First-principles data

w-AlN, B–Y defect pair (B_{Al}–Y_{Al}), charge +1, spin 1/2, about Cs symmetry, nucleus: N with 1 B at 1.46 Å, 2 Al at 1.91 to 1.92 Å and 1 Y at 2.22 Å, 3.31 Å from the atom with the most spin / HSE06 / ¹⁴N principal hyperfine coupling constant (smallest in magnitude) -0.20 MHz / ¹⁴N A-tensor eigenvalue of intermediate magnitude -0.23 MHz / ¹⁴N hyperfine A-tensor eigenvalue with the largest absolute value 3.25 MHz / core-polarization correction to the ¹⁴N Fermi-contact hyperfine coupling -1.05 MHz